- am-InGaZnO4, O atom (neighbours Ga at 1.87 Å (which has 4 O), Zn at 1.97 Å (4 O), Zn at 2.18 Å (3 O), In at 2.18 Å (4 O); 2.68 Å from the defect) at an O vacancy holding one H (charge 0; as H on metal; the missing O was bonded to 1 In and 3 Zn; nearest metals Zn at 1.7 Å, Zn at 1.9 Å, Zn at 2.6 Å, In at 2.7 Å and Ga at 3.2 Å): LAK on r2SCAN geometries (remark: not checked against measurements; a learned potential made the glass; this form is never the stable one in HSE06) isotropic ¹⁷O hyperfine coupling -66.1 MHz, principal ¹⁷O hyperfine value (smallest in size) -54.9 MHz, principal ¹⁷O hyperfine value (middle in size) -55.2 MHz, principal ¹⁷O hyperfine value (largest in size) -88.2 MHz